First-principles data

Formula & Symmetry & System & Method & Remark & Result \\
\hline
Pd-Cu compound PdCu3 & P4/mmm & neutral palladium antisite on the copper site (PdCu) (site 2 of 2), Pd-rich chemical potentials, 32 atoms per supercell, biaxial ε∥ = -2% in (001) & SevenNet-0 (machine-learned potential) & - & E_f 0.15 eV \\
iron cobalt boride (FeCoB) & Ima2 & (010) facet, 10.0-Å-thick slab & PBEsol & - & surface energy per unit area 3.59 J m-2 \\
platinum nickel silicide (PtNiSi2) & Pmn2_1 & (100) facet, 7.0-Å-thick slab & RPBE & - & work function Φ 4.73 eV \\
HgSeTeZn & P3m1 & (11-20) facet, 6.5-Å-thick slab & HSE06+D3(BJ) & - & ionization energy 6.04 eV \\
AsIn3PSb & Imm2 & (100) facet, 8.9-Å-thick slab & SCAN & - & ionization energy 4.83 eV \\
Ru-Cu-Al compound RuCuAl4 & P4/mmm & - & PBEsol & - & lowest zone-centre optic mode frequency (negative when imaginary) 128.2 cm^-1 \\
La-In compound LaIn3 & - & (111) thin film, thickness ≈ 8 Å, Pb substituted for the outermost In & PBEsol & - & work function Φ 3.71 eV \\
AlB2-type vanadium diboride & P6/mmm & - & PBE & - & near-Fermi-level density of states (DOS, window half-width ≈ 0.4 eV) 0.386 states/eV per atom \\
cesium rubidium palladium bromide (CsRbPdBr6) & F-43m & - & PET-OMAD-S+D3(BJ) (machine-learned potential) & - & GH 10.21 GPa; VRH Young's modulus 26.09 GPa; single-crystal elastic constant C11 28.37 GPa; single-crystal elastic constant C12 15.19 GPa; single-crystal elastic constant C44 13.68 GPa; maximum zone-centre phonon frequency ω_max of the modelled cell 261.0 cm^-1 \\
Pt-Ag-Cu compound PtAgCu2 & Pmm2 & (110) facet, 6.6-Å-thick slab & PET-OMAD-S (machine-learned potential) & - & surface energy per unit area 1.40 J m-2 \\
WMo3S8 & P-6m2 & As substituting for S (site 4 of 4), 1 in 24 & PBE & doubtful: it includes the strain energy of another functional's geometry & ΔE_sub 2.09 eV \\
La-Cu-Pt compound LaCuPt4 & Cmmm & - & r²SCAN & - & volume 18.0 Å³/atom \\